compound & symmetry & system & functional & remark & lowest resonant phonon-scattering frequency (sharp or broad, from the scattering phase shifts) [THz] \\
\hline
3C-SiC & F-43m & Ge on Si's site, neutral & PBEsol (partly with r2SCAN force constants) + T-matrix & not checked against measurements & 6.4 \\
monoclinic Ga2O3 & - & vacant O lattice site, 3-fold O site (2 Ga_oct neighbors), q = 0 & PBEsol (partly with r2SCAN force constants) + T-matrix & not checked against measurements; a lower structure may have been missed; this charge state may not be the stable one & 1.4 \\